According to revPBE, Hf substituting for Zr (next to 2 C and 4 N) in Zr2CN (P4/mmm, #123) (site fraction 1/16) (remark: doubtful: it includes the strain energy of another functional's geometry) has an energy of substitution of -0.08 eV. At the PET-OMat-S+D3(BJ) (machine-learned potential) level, the (010) facet of ordered Sn0.5Si0.5O2 (P21/c, #14) (film thickness 9.1 Å) shows a γ_surf of 1.26 J/m^2. According to PET-OMAD-S (machine-learned potential), ordered Hf0.75Ti0.25N (Pm-3m, #221) has a V/N of 10.9 Å3/atom. According to DFT (PBEsol), the (100) facet of Cu2Sb-type MnAlGe (P4/nmm, #129) (film thickness 7.7 Å) has a γ_surf of 1.67 J/m^2. At the MACE-MPA-0 (machine-learned potential) level, Nb2O5 (Pbam, #55) shows a formation energy per atom of -2.66 eV per atom. Experiment gives Nb2O5 (high-temperature form, P2/m) a formation enthalpy of -454 kcal/mol (298 K). At the DFT (PBEsol) level, Bi substituting for Mo in a sheet of MoTe2 (25% Bi) shows an electronic DOS in a window of about ±0.4 eV centered on the Fermi energy of 0.430 states/eV per atom. At the DFT (r2SCAN) level, the (001) facet of InTaS2Se2 (P21/c, #14) (film thickness 12.7 Å) shows an E_vac − E_CBM of 5.67 eV. At the DFT-LDA level, a sheet of ZrSeS2 (Pm) (1 layer) (remark: doubtful) shows an ionization potential (IP) of 5.85 eV. According to DFT (PBE), a neutral Li interstitial in open-framework Si (Si24) (36-atom host supercell, chemical potentials taken from the elemental phases) (remark: doubtful) has a formation energy E_f of -0.20 eV. At the DFT (PBEsol) level, SrZrB4C4 (P4/m) shows a lattice parameter a of 5.350 angstrom and a lattice parameter c of 3.492 angstrom. At the optB88-vdW level, a neutral Mg vacancy in olivine-type MgAl2S4 (28-atom supercell) (remark: doubtful: the moment doesn't fit the electron count, so bands are partly filled on this k-mesh) shows a net spin magnetisation per cell of 1.217 μB and a largest on-site spin moment of 0.303 μB. According to r2SCAN+rVV10, an atomically thin sheet of ordered SnS0.5Se1.5 (Pm, #6) (1-layer slab) (remark: doubtful) has an ionization potential (IP) of 6.43 eV.